Computed values

At the transition-state theory on r2SCAN+rVV10 level, the reaction [C6H6N]* + Ru(EtCp)2 → EtCp* + [C6H6N]Ru(EtCp) (Ru(EtCp)2 = bis(ethylcyclopentadienyl)ruthenium) at a full inhibitor layer of aniline (bound by aniline + OH* → C6H6N* + H2O; 4.5 per nm²) on amorphous Al2O3 with 7.2 OH per nm² (1.11 nm² cell, gas at 10 Pa) (remark: not checked against measurements; a surface atom is drawn up, over an unknown barrier; an inhibitor lifts off the surface, over an unknown barrier; from a constrained structure, not a true saddle; one patch of a glass that a learned potential made; the final products' energy is unknown; the slab has a lower form; with estimated vibrations) shows a lg(r_net / s⁻¹) per site, competing pathways excluded, T = 150 °C of -68.2, a lg(r_net / s⁻¹) per site, competing pathways excluded, T = 250 °C of -55.6 and a lg(r_net / s⁻¹) per site, competing pathways excluded, T = 350 °C of -47.1.

According to transition-state theory on HSE06-D3(BJ)//r2SCAN+rVV10, the reaction N-H* + MoO2Br2 → N-MoO2Br* + HBr at a full inhibitor layer of acetylacetone (enol) (bound by Hacac + NH2* → C5H7O2* + NH3; 3.4 per nm²) on amorphous Si3N4 with 4.3×10¹⁴ cm⁻² NH2 and 4.3×10¹⁴ cm⁻² NH (1.16 nm² cell, gas at 10 Pa) (remark: not checked against measurements; a higher saddle may lie on the way; an unconfirmed saddle; its edge-sharing tetrahedra may be unusually reactive; one patch of a glass that a learned potential made; other bonds change too; the separated products may be too high; the slab has a lower form; with estimated vibrations) has a lg(r_net / s⁻¹) per site, competing pathways excluded, T = 250 °C of -13.2, a lg(r_net / s⁻¹) per site, competing pathways excluded, T = 400 °C of -10.3 and a lg(r_net / s⁻¹) per site, competing pathways excluded, T = 550 °C of -8.5.